{"compound": "BeZn3Se2Te2", "space_group": "Pmm2", "method": "r2SCAN", "V/N [Å³ per atom]": 24.1}